Within HSE06, Cr on Ge's site in diamond-cubic Ge in Fd-3m (at the measured lattice, charge -1, spin 3/2, about C3v symmetry, nucleus: Ge with 4 Ge at 2.43 to 2.45 Å, 6.12 Å from the atom with the most spin, mean of 3 alike) (remark: may be spin-contaminated; sensitive to the k-mesh; the isotropic part lacks core polarization) is found to have a principal ⁷³Ge hyperfine value (smallest in size) of -2.51 MHz, a principal ⁷³Ge hyperfine value (middle in size) of -2.55 MHz and a principal ⁷³Ge hyperfine value (largest in size) of -2.66 MHz.